Simulation summary

Co2LaBP (#107), neutral missing cobalt atom (v_Co), pure-element reservoirs, 25-atom supercell
functional: r2SCAN+rVV10
defect formation energy: 1.98 eV